Calculated properties

crystal & system & functional & remark & result \\
\hline
Ga dangling bond with three N back-bonds plus an added Cl atom near the interface between SiO₂ and the polar faces of Al₀.₂₅Ga₀.₇₅N & within Al₀.₂₅Ga₀.₇₅N at 0.6 Å from interface 1, formed by SiO₂ and the metal-polar (0001) surface of Al₀.₂₅Ga₀.₇₅N & HSE & one site in one model; one charge is only metastable; a lower structure may be missing; the passivant also bonds to other atoms; the passivant doesn't stay bonded at the defect; the defect moves or rebonds away from this site; a nearby site is lower; a lower state of another sort isn't counted; this method missed its lab check & thermodynamic charge-state transition energy (0/-1) from the valence band top of Al₀.₂₅Ga₀.₇₅N 4.26 eV; thermodynamic charge-state transition energy (0/-2) from the valence band top of Al₀.₂₅Ga₀.₇₅N 4.08 eV \\
V_N–2H complex near the interface of Si₃N₄ on the polar Al₀.₂₅Ga₀.₇₅N faces & 1.2 Å on the a-Si₃N₄ side of interface 1, Al₀.₂₅Ga₀.₇₅N(0001) metal face & r²SCAN & one site in one model; one charge is only metastable; the glass itself may hold the carrier; the same calculation in HSE06 missed its lab check & thermodynamic charge-state transition energy (+2/+1) from the valence band top of Al₀.₂₅Ga₀.₇₅N 0.35 eV; thermodynamic charge-state transition energy (+1/0) from the valence band top of Al₀.₂₅Ga₀.₇₅N 3.35 eV \\